DFT results

| crystal | system | method | remark | absolute difference in defect energy between the two domains [eV] |
|---|---|---|---|---|
| N in place of O at the 180° domain wall on (100) in polar orthorhombic (Pca21) ZrO2 | with the tetragonal pattern reversed and the polar layers in register, charge -1, defect at (0.25, 0.75, 0.25) of the non-polar parent's cell, 3-fold O site, one defect per 51 Å² of wall | PBEsol on r²SCAN+rVV10 geometries | not checked against measurements; uncorrected for its images' field, which can attract the wall | 0.000 |
| Al in place of Hf paired with a vacancy of O at the 180° domain wall on (010) in polar orthorhombic (Pca21) HfO2 | with the tetragonal pattern kept and the polar layers in register, charge +1, defect at (0, 0, 0) and (0.25, -0.25, 0.25) of the non-polar parent's cell, 3-fold O site, one defect per 53 Å² of wall | LDA on r²SCAN+rVV10 geometries | not checked against measurements; the defect partly reverses its neighbours; uncorrected for its images' field, which can attract the wall | 0.740 |
| Y in place of Zr paired with a vacancy of O at the 180° domain wall on (010) in polar orthorhombic (Pca21) ZrO2 | with the tetragonal pattern kept and the polar layers in register, charge +1, defect at (0, 0, 0) and (-0.25, -0.25, -0.25) of the non-polar parent's cell, 3-fold O site, one defect per 54 Å² of wall | r²SCAN on r²SCAN+rVV10 geometries | not checked against measurements; the defect's form is only metastable; uncorrected for its images' field, which can attract the wall | 0.028 |
| polar orthorhombic Pca2₁ Hf0.5Zr0.5O2 with Gd on an Hf site paired with a vacant O site at the 180° domain wall on (010) | with the tetragonal pattern reversed and the polar layers in register, which is locally Pbca, cations ordered in planes that alternate along c, charge +1, defect at (0, 0, 0) and (0.25, -0.25, -0.25) of the non-polar parent's cell, 3-fold O site, one defect per 53 Å² of wall | PBEsol on r²SCAN+rVV10 geometries | not checked against measurements; the defect partly reverses its neighbours; the defect changes its form as the wall passes; the defect's form is only metastable; uncorrected for its images' field, which can attract the wall | 0.218 |
| polar orthorhombic Pca2₁ ZrO2 with La on an Zr site paired with a vacant O site at the 180° domain wall on (100) | with the tetragonal pattern reversed and the polar layers in register, charge +1, defect at (0, 0, 0) and (0.25, -0.25, -0.25) of the non-polar parent's cell, 3-fold O site, one defect per 51 Å² of wall | LDA on r²SCAN+rVV10 geometries | not checked against measurements; uncorrected for its images' field, which can attract the wall | 0.098 |
| polar orthorhombic Pca2₁ Hf0.5Zr0.5O2 with Al on an Hf site paired with a vacant O site at the 180° domain wall on (100) | tetragonal distortion pattern reversed, polar layers aligned, cation layers alternating along c, charge state +1, defect pair at (0, 0, 0) and (0.25, -0.25, -0.25) in the nonpolar parent cell, 3-fold coordinated O site, wall area 51 Å² per pair | r²SCAN+rVV10 | not checked against measurements; the defect partly reverses its neighbours; the defect changes its form as the wall passes; uncorrected for its images' field, which can attract the wall | 0.543 |
| Hf-for-Zr substitution at the (100)-plane 180° ferroelectric domain wall in o-phase (Pca2_1) Hf0.5Zr0.5O2 | defect in charge state 0 at (0.5, 0, 0.5) of the nonpolar parent phase's cell, one per 51 Å² of wall, cations ordered in alternate (001) layers, tetragonal pattern conserved, polar layers in registry | PBEsol on r²SCAN+rVV10 geometries | not checked against measurements | 0.000 |
| Ta in place of Hf at the 180° domain wall on (100) in polar orthorhombic (Pca21) HfO2 | with the tetragonal pattern kept and the polar layers in register, charge +1, defect at (0, 0, 0) of the non-polar parent's cell, one defect per 51 Å² of wall | PBEsol on r²SCAN+rVV10 geometries | not checked against measurements; uncorrected for its images' field, which can attract the wall | 0.003 |
| La-for-Hf substitution at the (100)-plane 180° ferroelectric domain wall in o-phase (Pca2_1) Hf0.5Zr0.5O2 | with the tetragonal pattern reversed and the polar layers in register, cations ordered in planes that alternate along c, charge -1, defect at (0, 0, 0) of the non-polar parent's cell, one defect per 51 Å² of wall | r²SCAN+rVV10 | not checked against measurements; uncorrected for its images' field, which can attract the wall | 0.002 |
| polar orthorhombic Pca2₁ HfO2 with La on an Hf site paired with a vacant O site at the 180° domain wall on (110) | with the tetragonal pattern reversed and the polar layers in register, charge +1, defect at (0, 0, 0) and (0.25, -0.25, 0.25) of the non-polar parent's cell, 3-fold O site, one defect per 73 Å² of wall | PBEsol on r²SCAN+rVV10 geometries | not checked against measurements; uncorrected for its images' field, which can attract the wall | 0.000 |
| H⁺ bound to O at the 180° (010) domain wall in orthorhombic Pca2_1 HfO2 | +1 charge state, 4-coordinated O site, defect position (0.25, 0.25, 0.25) in the nonpolar parent cell, 1 defect/53 Å² of wall, tetragonal mode changing sign across the wall with polar layers in register, local Pbca structure | r²SCAN on r²SCAN+rVV10 geometries | not checked against measurements; the proton changes its anion as the wall passes; uncorrected for its images' field, which can attract the wall | 0.000 |
| polar orthorhombic Pca2₁ HfO2 with an O vacancy at the 180° domain wall on (100) | unflipped tetragonal distortion, zero polar-layer shift across the wall, q = 0, defect at x = 0.25, y = 0.75, z = 0.25 of the nonpolar parent cell, 3-fold O site, areal density 1/(51 Å²) on the wall | r²SCAN+rVV10 | not checked against measurements | 0.001 |